transition-state theory on r²SCAN+rVV10 run on Ru(0001) with a (2×2) overlayer of 0.25 ML O in hcp hollow sites, MoO2Cl2 adsorbed, supercell area 1.01 nm², p_gas = 10 Pa (remark: not checked against measurements) finished: log₁₀ of the equilibrium fractional surface coverage of the undissociated molecule at 250 °C, reactions excluded = 0.0
PBEsol run on N-doped rutile TiO2 with 1 N replacing O and 1 interstitial H per 8 formula units, lowest-energy configuration found, relaxed to zero stress, space group Cm, parent rutile axes with a ≤ b (remark: not checked against measurements; its symmetry isn't settled; undoped rutile TiO2 comes out much too soft; includes local shifts around the defects) finished: average Ti polar off-centering along a = 0.080 Å, mean polar displacement Δ_Ti along b = 0.032 Å, mean polar off-centring of titanium along the c axis = 0.000 Å